Computed values

compound  symmetry  system  method  remark  result
ordered W0.5Mo0.5S2  P-6m2, #187  Fe(Mo), under +2% of biaxial strain in the (0001) plane, 1 in 4  PBE+D3(BJ)  -  lattice parameter a 3.213 Å; unit-cell parameter c 11.96 Å; avg. dopant–NN distance (6 neighbors) 2.343 Å; volumetric strain based on volume per atom -0.533 %
ordered Cd0.5Zn0.5O  P3m1, #156  In(Cd) (site 2 of 3), 1 in 12  DFT-PBE  -  lattice parameter a 3.444 Å; unit-cell parameter c 17.00 Å; avg. dopant–NN distance (4 neighbors) 2.102 Å; volumetric strain based on volume per atom 0.366 %
CsRbSnI6  F-43m  -  mBJ  -  average electron effective mass 0.25 mₑ
ordered GeSe0.5S0.5  -  two-dimensional structure  DFT (LDA)  -  electron affinity (EA) 3.52 eV
HfZrO4  P-4m2  neutral O vacancy (next to 2 Zr), 24-atom cell, from the pure elements  SevenNet-0 (machine-learned potential)  -  defect formation energy 6.19 eV
TaFe3  Fm-3m  -  DFT-r2SCAN  -  calculated bandgap 0.00 eV
Hf1 S8 Ti2 Zr1  P3m1, #156  Zr(Ti)^0 (site 2 of 2), 36-atom cell  PBE+D3(BJ)  -  calculated energy gap between occupied and unoccupied states 0.093 eV
Hf2CN  Pmmn  -  PET-OMAD-S (machine-learned potential)  -  E_f -1.55 eV per atom
TiVP4O14  P1  neutral V-on-P antisite (site 2 of 4), 40-atom cell, from the pure elements  DFT-r2SCAN  doubtful: it includes the strain energy of another functional's geometry  defect formation energy -0.18 eV
Ni1 Pd1 Si1  P31m, #157  Sb(Si) (next to 6 Ni and 3 Pd), 1 in 9  PET-OMAD-S (machine-learned potential)  -  substitutional energy 2.11 eV
Ag1 Cd1 Li2  F-43m, #216  (100) slab, 11.4 Å film  PET-OMAD-S (machine-learned potential)  -  surface energy per unit area 0.73 J m⁻²
Ag1 Al2 Cu1  P4mm, #99  -  DFT-PBEsol  -  lattice parameter a 2.801 Å; unit-cell parameter c 7.575 Å; density ρ 6.297 g/cc; ⟨dNN⟩ 2.663 Å; minimum atomic pair distance r_min 2.550 Å